DFT results

[DFT-r2SCAN] Zr2Ni4GaSb [P-3m1]: imaginary part of the interband dielectric function at 3 eV = 17, imaginary part of the interband dielectric function at 5 eV = 12
[DFT-r2SCAN] TiTa3B8 [P6/mmm]: imaginary part of the interband dielectric function at 3 eV = 8.4, imaginary part of the interband dielectric function at 5 eV = 9.1
[DFT-r2SCAN] OsDy3 [Pnma]: imaginary part of the interband dielectric function at 0.5 eV = 68, imaginary part of the interband dielectric function at 0.75 eV = 48, imaginary part of the interband dielectric function at 1 eV = 38, imaginary part of the interband dielectric function at 1.25 eV = 26, imaginary part of the interband dielectric function at 1.5 eV = 19, imaginary part of the interband dielectric function at 2 eV = 21
[DFT-r2SCAN] Ni6LiSi6 [P6/mmm]: imaginary part of the interband dielectric function at 3 eV = 13, imaginary part of the interband dielectric function at 5 eV = 13
[DFT-r2SCAN] La3Mg2Au2Si4 [Immm]: imaginary part of the interband dielectric function at 3 eV = 15, imaginary part of the interband dielectric function at 5 eV = 9.3
[DFT-r2SCAN] MnHfSi [P-62m]: imaginary part of the interband dielectric function at 0.5 eV = 51, imaginary part of the interband dielectric function at 0.75 eV = 36, imaginary part of the interband dielectric function at 1 eV = 35, imaginary part of the interband dielectric function at 1.25 eV = 26, imaginary part of the interband dielectric function at 1.5 eV = 25, imaginary part of the interband dielectric function at 2 eV = 22
[DFT-r2SCAN] Ti3Bi [Pm-3n]: imaginary part of the interband dielectric function at 0.5 eV = 53, imaginary part of the interband dielectric function at 0.75 eV = 49, imaginary part of the interband dielectric function at 1 eV = 44, imaginary part of the interband dielectric function at 1.25 eV = 31, imaginary part of the interband dielectric function at 1.5 eV = 31, imaginary part of the interband dielectric function at 2 eV = 22
[DFT-r2SCAN] TlMgBa [P4/nmm]: imaginary part of the interband dielectric function at 0.5 eV = 24, imaginary part of the interband dielectric function at 0.75 eV = 24, imaginary part of the interband dielectric function at 1 eV = 12, imaginary part of the interband dielectric function at 1.25 eV = 18, imaginary part of the interband dielectric function at 1.5 eV = 24, imaginary part of the interband dielectric function at 2 eV = 14
[DFT-r2SCAN] CuIr4Y2P3 [P-4m2]: imaginary part of the interband dielectric function at 3 eV = 13, imaginary part of the interband dielectric function at 5 eV = 9.5
[DFT-r2SCAN] In3Rh2Ti3 [P-62m]: imaginary part of the interband dielectric function at 3 eV = 16, imaginary part of the interband dielectric function at 5 eV = 9.6
[r2SCAN+rVV10] TaZrSe4 [P2/m]: imaginary part of the interband dielectric function at 0.5 eV = 3.4, imaginary part of the interband dielectric function at 0.75 eV = 2.7, imaginary part of the interband dielectric function at 1 eV = 4.3, imaginary part of the interband dielectric function at 1.25 eV = 8.4, imaginary part of the interband dielectric function at 1.5 eV = 11, imaginary part of the interband dielectric function at 2 eV = 10
[DFT-r2SCAN] CuRhNiGe [F-43m]: imaginary part of the interband dielectric function at 3 eV = 11, imaginary part of the interband dielectric function at 5 eV = 7.9